Simulation summary

Ag2ZnBr4 [#111] by DFT (r2SCAN) => electron effective mass 0.30 electron masses
FrCsKNbO4 [#82] by DFT (PBEsol) => electron effective mass 0.47 electron masses